Formula & Space group & Method & Remark & Calculated extent of unoccupied surface states into the band gap [eV] & Calculated band gap narrowing due to occupied surface states [eV] & Calculated energy range of the band gap covered by surface states [eV] \\
\hline
Ag$_{2}$GeTe$_{2}$S & Cmc2$_{1}$, orthorhombic & a search for surface states (r²SCAN+rVV10) & a narrow gap among heavy atoms, without spin-orbit coupling & 0.00 & 0.00 & 0.00 \\
PbI$_{2}$ & I4$_{1}$/amd, tetragonal & a search for surface states (r²SCAN+rVV10) & may differ on a face or cut of like energy & 0.02 & 0.00 & 0.02 \\
GaInO$_{3}$ II & - & a search for surface states (r²SCAN) & - & 0.16 & 0.57 & 0.73 \\
Ga8SbAs7 & F-43m & a search for surface states (r²SCAN) & - & 0.00 & 0.00 & 0.00 \\
RaH2 & Fm-3m & a search for surface states (r²SCAN) & - & 0.00 & 0.05 & 0.05 \\
HgAg$_{2}$GeSe$_{3}$S & Cm, monoclinic & a search for surface states (r²SCAN+rVV10) & a learned potential puts a cut that couldn't be used 0.07 J/m² lower; a narrow gap among heavy atoms, without spin-orbit coupling & 0.00 & 0.00 & 0.00 \\
Ag$_{2}$BeSiSe$_{2}$S$_{2}$ & C2 & a search for surface states (r²SCAN+rVV10) & a learned potential puts a cut that couldn't be used 0.13 J/m² lower & 0.10 & 0.04 & 0.15 \\
BeCd$_{2}$Te$_{3}$ & Cc, monoclinic & a search for surface states (r²SCAN+rVV10) & may differ on a face or cut of like energy & 0.00 & 0.00 & 0.00 \\
CaO & - & a search for surface states (r²SCAN) & - & 0.57 & 0.13 & 0.70 \\
BaH$_{2}$ & Fm$\bar{3}$m, cubic & a search for surface states (r²SCAN) & - & 0.00 & 0.00 & 0.00 \\
PoO$_{4}$Te & Ima2, orthorhombic & a search for surface states (r²SCAN+rVV10) & may differ on a face or cut of like energy & 0.14 & 0.28 & 0.42 \\
BeCdTe$_{2}$ & P4$_{1}$2$_{1}$2, tetragonal & a search for surface states (r²SCAN+rVV10) & - & 0.00 & 0.00 & 0.00 \\